## BaMg5Tl2 (Immm), (110) surface
r2SCAN results
surface energy per unit area: 0.69 J m⁻²

## (133̄) monoclinic Mg₂CdSe₃ surface (Cc, monoclinic)
r2SCAN results
surface energy per unit area: 0.49 J m⁻²

## (010) orthorhombic Ca₃Hg surface (Pnma, orthorhombic)
r2SCAN results
surface energy per unit area: 0.55 J m⁻²

## (001) tetragonal CuZn₂AlSe₄ surface (I4̄2m, tetragonal)
r2SCAN+rVV10 results
surface energy per unit area: 0.70 J m⁻²

## La3GaO6 (Cmc21), (110) surface
r2SCAN results
surface energy per unit area: 0.87 J m⁻²

## (100) cubic Ga₄Bi₃As surface (P4̄3m, cubic)
r2SCAN+rVV10 results
surface energy per unit area: 0.64 J m⁻²

## (101̄) monoclinic Ga₄SiO₈ surface (C2/m, monoclinic)
r2SCAN results
surface energy per unit area: 1.15 J m⁻²

## (111) cubic Cu₄Al surface (P2₁3, cubic)
r2SCAN results
surface energy per unit area: 1.66 J m⁻²